crystal; case; theory; remark; diffusivity activation energy (Ea) [eV]
single C atom inserted into amorphous Ti47N33O20; in one cell, at the highest saddle of the easiest endless path, with nearby atoms N 1.83, Ti 1.95, Ti 1.96, Ti 2.11, Ti 2.13 Å away, without zero-point energy; r²SCAN; "not checked against measurements; a site's energy may be too low, if the glass itself settled; a most stable site has a host atom moved to another place, and a lower one may have been missed; an unconverged hop may be higher; the chain of hops may not join up in DFT; for H in metallic glasses such barriers are mostly above the measured ones; a learned potential made the glass"; 4.52
single F atom inserted into amorphous Ta50Si20N30; in one cell, at the highest saddle of the easiest endless path, with nearby atoms Ta 2.11, Ta 2.17, N 2.31, N 2.37, Ta 2.40, Ta 2.48, Ta 2.65 Å away, without zero-point energy; PBEsol on rescaled r2SCAN geometries; "not checked against measurements; the glass itself settled at a site, which makes this unsure; a most stable site has a host atom moved to another place, and a lower one may have been missed; for H in metallic glasses such barriers are mostly above the measured ones; a learned potential made the glass"; 2.16
an extra He atom in amorphous Ru50Ta50; in one cell, at the highest saddle of the easiest endless path, with nearby atoms Ta 1.97, Ta 2.08, Ta 2.09, Ta 2.52 Å away, without zero-point energy; PBEsol on rescaled r2SCAN geometries; "not checked against measurements; a site's energy may be too low, if the glass itself settled; for H in metallic glasses such barriers are mostly above the measured ones; a learned potential made the glass"; 1.06
single F atom inserted into amorphous TaN; in one cell, at the highest saddle of the easiest endless path, with nearby atoms Ta 2.10, Ta 2.10, Ta 2.20, Ta 2.32 Å away, without zero-point energy; r²SCAN; "not checked against measurements; a most stable site has a host atom moved to another place, and a lower one may have been missed; an unconverged hop may be higher; for H in metallic glasses such barriers are mostly above the measured ones; a learned potential made the glass"; 3.24
an extra F atom in amorphous Mo2C; in one cell, at the highest saddle of the easiest endless path, with nearby atoms Mo 2.04, Mo 2.06, Mo 2.24, Mo 2.36, Mo 2.49 Å away, without zero-point energy; RPBE on rescaled r2SCAN geometries; "not checked against measurements; a site's energy may be too low, if the glass itself settled; a most stable site has a host atom moved to another place, and a lower one may have been missed; an unconverged hop may be higher; for H in metallic glasses such barriers are mostly above the measured ones; a learned potential made the glass"; 1.96
single F atom inserted into amorphous Ru72B28; in one cell, at the highest saddle of the easiest endless path, with nearby atoms B 1.89, Ru 2.11, Ru 2.22, Ru 2.27, Ru 2.28 Å away, without zero-point energy; RPBE on rescaled r2SCAN geometries; "not checked against measurements; a most stable site has a host atom moved to another place, and a lower one may have been missed; for H in metallic glasses such barriers are mostly above the measured ones; a learned potential made the glass"; 2.39
single Br atom inserted into amorphous Ti35Si22N43; in one cell, at the highest saddle of the easiest endless path, with nearby atoms Ti 2.40, Ti 2.42, Ti 2.44, N 2.57, Ti 2.59, N 2.71, Ti 2.74 Å away, without zero-point energy; PBEsol on rescaled r2SCAN geometries; "not checked against measurements; a site's energy may be too low, if the glass itself settled; a saddle's energy may be too low, if the glass itself settled; a most stable site has a host atom moved to another place, and a lower one may have been missed; for H in metallic glasses such barriers are mostly above the measured ones; a learned potential made the glass"; 4.85
an extra S atom in amorphous Ti42Si8N50; in one cell, at the highest saddle of the easiest endless path, with nearby atoms Ti 2.15, Ti 2.33, Ti 2.52 Å away, without zero-point energy; r²SCAN; "not checked against measurements; a site's energy may be too low, if the glass itself settled; a most stable site has a host atom moved to another place, and a lower one may have been missed; for H in metallic glasses such barriers are mostly above the measured ones; a learned potential made the glass"; 3.38
single O atom inserted into amorphous Mo2C; in one cell, at the highest saddle of the easiest endless path, with nearby atoms Mo 1.96, Mo 1.99, Mo 2.16, C 2.24, Mo 2.40 Å away, without zero-point energy; r²SCAN; "not checked against measurements; a most stable site has a host atom moved to another place, and a lower one may have been missed; for H in metallic glasses such barriers are mostly above the measured ones; a learned potential made the glass"; 2.56